Computed values

A neutral Sc vacancy in ScHfZr2N4 [P2/m] (32-atom cell) was studied in r²SCAN+SOC, where its N(E) within ~0.4 eV of EF equals 0.248 states/eV per atom.
A neutral O vacancy (site 3 of 8) in Cd3ZnSn2O8 [Pm] (28-atom cell) was studied in r²SCAN+D3(BJ), where its calculated largest spacing between adjacent energy levels near the Fermi level equals 0.474 eV and its calculated ε(lowest unoccupied) − ε(highest occupied) equals 0.474 eV.
A neutral Ti-on-Al antisite (Ti_Al) in tetragonal TiGaAl [I41/amd] (24-atom cell) was studied in HSE06 hybrid DFT, where its N(E) within ~0.4 eV of EF equals 0.380 states/eV per atom.
Within DFT-LDA, a tetragonal indium antimonide(101) slab [P42/mnm] (12.0 Å film) is found to have a conduction band minimum below the vacuum level of 4.27 eV. When InSb (F-43m) is measured, the electron affinity is 4.59 eV (300 K).